DFT results

[r2SCAN] Ba2Cu2AlF12 (P-1), at 300 K: single-grain lattice thermal conductivity κl (a axis, 100 nm grain) = 1.6 W/m-K, κL ∥ b (within one 100 nm grain) = 1.4 W/m-K, c-axis lattice thermal conductivity of a single 100 nm grain = 1.4 W/m-K